## Si(100)-(2×1) slab fully H-capped at the dimers, one H per dimer atom, etch step (*Si)2(*SiH)SiH + CF2(g) → (*Si)2SiH-CF2-*SiH (CF2 inserting into the Si-Si dimer bond), 1.18 nm^2 surface supercell
RPBE//r²SCAN+rVV10 results
remark: not checked against measurements
adsorption energy before reaction (negative if bound): 0.14 eV
reaction energy (from the separated reactants to the product): -1.76 eV